Simulation summary

Within r2SCAN+U, Mn<sub>3</sub>Ag<sub>2</sub>Cl<sub>8</sub> (R-3m) is found to have an EFG tensor eigenvalue V<sub>zz</sub> for Ag of -3.18 ×10²¹ V/m², an EFG asymmetry (Ag) of 0.00, an EFG tensor eigenvalue V<sub>zz</sub> for Mn of -0.61 ×10²¹ V/m², an EFG asymmetry (Mn) of 0.95, an abs(C<sub>Q</sub>) for Mn of 4.86 MHz and a Mn NQR frequency ν<sub>NQR</sub> (highest line) of 1.30 MHz.

Within r2SCAN+rVV10, C<sub>8</sub>H<sub>18</sub>Cl<sub>2</sub>N<sub>2</sub>PtS<sub>2</sub> (P-1) is found to have an atomic volume of 11 Å^3/atom.

CuAsO<sub>4</sub> (C2/m) was studied in r2SCAN+rVV10, where its linear pressure coefficient of E<sub>g</sub> equals -72.9 meV/GPa, its calculated band-gap deformation potential dE_g/d ln V equals 1.71 eV, its calculated direct band gap deformation potential ∂E<sub>g</sub>,dir/∂ln V equals 2.29 eV and its inverse volume compressibility equals 23.4 GPa.

C<sub>2</sub>H<sub>6</sub>ClNO<sub>4</sub>S<sub>2</sub> (P2<sub>1</sub>/c) was studied in r2SCAN+rVV10, where its occupation n_2p per N atom equals 3.6, its centroid of the occupied N 2p PDOS (E<sub>VBM</sub> = 0) equals -4.18 eV, its occupation n_3p per S atom equals 1.5, its centroid of the occupied S 3p PDOS (E<sub>VBM</sub> = 0) equals -6.38 eV, its occupation n_3p per Cl atom equals 4.8 and its centroid of the occupied Cl 3p PDOS (E<sub>VBM</sub> = 0) equals -2.44 eV.